Calculated properties

Ga$_3$ZnFe$_4$ [R$\bar{3}$m] | HISS (remark: doubtful: the run may have ended in a false, metastable or unconverged electronic or spin state) | net magnetization: 1.3 μB/atom